hybrid DFT (HSE06) run on K3InI4 [I4/mmm] finished: calculated bandgap = 2.85 eV
DFT (PBEsol) run on orthorhombic Au₃Ag₄ [Immm], +1.2% uniaxial strain along [010] finished: calculated bandgap = 0.00 eV
OFR2 run on fluorite-type platinum dialuminide [Fm3̄m], -2.4% uniaxial strain along [001] finished: calculated bandgap = 0.00 eV [expt.: unstrained PtAl2 (Fm-3m): band gap = 0 eV (a metal, no gap)]
DD-r2SCANH run on CdHgZn2S4 [I-42m], on the lattice of MgHgZn2S4 finished: calculated bandgap = 2.48 eV
hybrid DFT (HSE06) run on tetragonal Rh₂PdAl [P4/mmm], on the lattice of Rh2CuAl finished: calculated bandgap = 0.00 eV
SCAN run on tetragonal RbNaMg₂As₂ [P4mm], on the lattice of KNaMg2As2 finished: calculated bandgap = 1.46 eV
PBEsol+DMFT run on tetragonal ZrPt₂Ni [P4/mmm] finished: calculated bandgap = 0.00 eV
hybrid DFT (HSE06) run on tetragonal SrZn₄Si₃ [P4/mmm], on the lattice of CaZn4Si3 finished: calculated bandgap = 0.00 eV